DFT results

Calculations on Mg₂PdPt [Cmmm] with r²SCAN yield an average Bader charge of Mg of 1.60 e, an average Bader charge of Pd of -1.33 e and an average Bader charge of Pt of -1.88 e.
With r²SCAN, we obtain for Mn₂Co₅SnB₂ [P4/mbm] a Mn local moment of 3.62 μ_B, a Sn local moment of -0.04 μ_B and a B local moment of -0.12 μ_B.
Calculations on NiIrGaAl [P4mm] with r²SCAN yield a σ_abs/V for a small spherical nanoparticle in water at λ = 400–700 nm of 19 μm²/μm³ and a σ_abs/V for a small spherical nanoparticle in water at λ = 700–1350 nm of 6.1 μm²/μm³.
Calculations on La2YbH8 [Immm] with HSE06 yield a calculated E_g (direct) of 1.13 eV.
With r²SCAN, we obtain for Pd₅In [Cmmm] a main component V_zz of the EFG tensor at In of -1.72 ×10²¹ V/m², a η_Q(In) of 0.90, an absolute value of the nuclear quadrupole coupling constant of indium of 32.1 MHz and a highest-frequency In NQR line of 4.98 MHz.
Calculations on Sr3CaGa2 [Immm] with r²SCAN yield a Ga local moment of -0.09 μ_B.
Calculations on Au₆Al₂Ge [C2/m] with r²SCAN yield a reflectance at a wavelength of 450 nm of 66 %, a reflectance at a wavelength of 550 nm of 71 %, a reflectance at a wavelength of 633 nm of 74 % and a reflectance at a wavelength of 650 nm of 74 %.
With r²SCAN, we obtain for Y₂AuIn [P4/mmm] an imaginary part of the interband dielectric function at 0.5 eV of 32, an imaginary part of the interband dielectric function at 0.75 eV of 21, an imaginary part of the interband dielectric function at 1 eV of 20, an imaginary part of the interband dielectric function at 1.25 eV of 24, an imaginary part of the interband dielectric function at 1.5 eV of 25 and an imaginary part of the interband dielectric function at 2 eV of 17.
Calculations on Ru6Ga5Al [Cmmm] with r²SCAN yield a σ_abs/V for a small spherical nanoparticle in water at λ = 400–700 nm of 22 μm²/μm³ and a σ_abs/V for a small spherical nanoparticle in water at λ = 700–1350 nm of 5.8 μm²/μm³.
Calculations on TlCaBiI₆ [P312] with r²SCAN+rVV10 yield a shortest Bi–I distance of 3.09 Å, a shortest Ca–I distance of 3.12 Å and a shortest Tl–I distance of 3.43 Å.
With r²SCAN+U shifted to the HSE06 gap, we obtain for Rb₃Zn₂CoF₉ [P3̄m1] a long-wavelength index of refraction of 1.53, an ion-clamped dielectric constant of 2.34, an index of refraction at 589 nm of 1.54, a static electronic birefringence of 0.001, a birefringence Δn at 589 nm of 0.001 and a reciprocal dispersive power of 83.
With r²SCAN+rVV10, we obtain for K₃NdTb₂Te₆ [C2/m] a shortest Tb–Te distance of 3.11 Å, a shortest Nd–Te distance of 3.17 Å and a shortest K–Te distance of 3.45 Å.
With r²SCAN, we obtain for CsPuWO6 [Imma] a heat of formation of -2.61 eV atom⁻¹.
With r²SCAN, we obtain for Sc3Rh3GeAs2 [P-62m] an imaginary part of the interband dielectric function at 3 eV of 18 and an imaginary part of the interband dielectric function at 5 eV of 9.2.
Calculations on KAgTeBr₆ [P312] with r²SCAN+rVV10 shifted to the HSE06 gap yield a refractive index at 589 nm (E ⊥ c) of 2.34 and a refractive index along the c axis at 589 nm of 2.24.
Calculations on Pt₃Zn [I4/mmm] with r²SCAN yield a plasma energy of 3.74 eV, a v_F,rms of 3.32 ×10⁵ m/s, a product of resistivity and mean free path of 13.0 ×10⁻¹⁶ Ω m², a lowest free-carrier plasma energy of 2.32 eV, a maximum Drude plasma frequency of 4.27 eV and a ρλ product along the best axis of 9.77 ×10⁻¹⁶ Ω m².
Calculations on Mg₆AuAl₂ [P6̄2m] with r²SCAN yield a C11 of 109 GPa, a C12 of 35.0 GPa, a C13 of 39.5 GPa, a C33 of 61.7 GPa and a C44 of 25.0 GPa.
With r²SCAN, we obtain for Sc₆PtAu₅ [Immm] an average volume per atom of 19.1 Å3/atom.
Calculations on Tl₃PmSe₃ [P2₁/m] with r²SCAN+rVV10 yield a hole eff. mass (a direction) of 0.32 m₀ and a b-axis hole effective mass of 0.34 m₀.
With r²SCAN, we obtain for ZrTa₈Nb₂ [C2/m] a CIELAB lightness L* of 72, a CIELAB a* (+ red, − green) of 10, a b* of -1 and a C* (CIELAB color) of 10.
With r²SCAN, we obtain for Hf4MnPd [P4/mmm] an electronic density of states at the Fermi level N(E_F) of 0.88 per eV per atom.
Calculations on CsSbSiS4 [P21/m] with r²SCAN+rVV10 yield an energy offset between the first and second valence bands of 0.15 eV.
Calculations on SrMgCu10 [Pmmm] with r²SCAN yield a Sr-4d N(E_F) per eV per Sr atom of 0.42 and a Cu-3d N(E_F) per eV per Cu atom of 0.083.
Calculations on CuMg₂AlSe₄ [I4̄2m] with r²SCAN shifted to the HSE06 gap yield a long-wavelength index of refraction of 2.26, an ion-clamped dielectric constant of 5.11, an index of refraction at 589 nm of 2.38, a static electronic birefringence of 0.042, a birefringence Δn at 589 nm of 0.056 and a photon energy hν at the 1 per micron onset of direct absorption of 2.85 eV.
With r²SCAN+rVV10, we obtain for Sr2NiRhGe2 [Ibam] an absolute value of the nuclear quadrupole coupling constant of germanium of 12.9 MHz and a highest-frequency Ge NQR line of 2.14 MHz.
With r²SCAN+U, we obtain for ZrV₂F₈ [C2/m] an absolute value of the nuclear quadrupole coupling constant of vanadium of 2.60 MHz and a highest-frequency V NQR line of 0.553 MHz.
With r²SCAN, we obtain for Ba₅Mg [Cmmm] a plasma energy of 1.56 eV, a v_F,rms of 2.48 ×10⁵ m/s, a product of resistivity and mean free path of 54.3 ×10⁻¹⁶ Ω m², a lowest free-carrier plasma energy of 1.17 eV, a maximum Drude plasma frequency of 1.94 eV and a ρλ product along the best axis of 40.0 ×10⁻¹⁶ Ω m².
Calculations on Ba₂PtBi₃ [Fmmm] with r²SCAN+rVV10 yield a heat of formation of -0.78 eV atom⁻¹.
Calculations on Rb₂ZnGe [Cmcm] with r²SCAN yield an energy offset between the first and second valence bands of 0.67 eV.
With r²SCAN, we obtain for Sc₂Zr₂Co₂In₅ [P2/m] a n(In 5s) per atom summed over filled states of 1.1, a band center ε_5s − E_F of occupied In states of -5.76 eV, a n(In 5p) per atom summed over filled states of 2.2 and a band center ε_5p − E_F of occupied In states of -2.75 eV.
Calculations on Ti₄WC₄N [R3̄m] with r²SCAN yield a n(Ti 3d) per atom summed over filled states of 2.6, a band center ε_3d − E_F of occupied Ti states of -3.84 eV, a n(W 5d) per atom summed over filled states of 4.1, a band center ε_5d − E_F of occupied W states of -4.65 eV, a n(C 2p) per atom summed over filled states of 3.3 and a band center ε_2p − E_F of occupied C states of -4.17 eV.
With r²SCAN, we obtain for SrMgIn₂ [Pnma] a shear modulus μ of 25.8 GPa, an E of 63.4 GPa, a ν of 0.23, a ρ_calc of 5.08 g/cm^3, a bulk modulus −V(∂P/∂V) of 38.9 GPa and an A_U of 0.23.